PBEsol predicts that the (010) surface of Mg4Se3Te [Cm] (10.7 Å film) has an ionization potential of 5.96 eV.
LDA gives a Sb-on-Se substitution (site 3 of 3) in InGa3Se3S [P3m1] (1 in 12) (remark: doubtful) a net spin moment of the cell of 0.000 μB and a largest spin moment on one atom of 0.000 μB.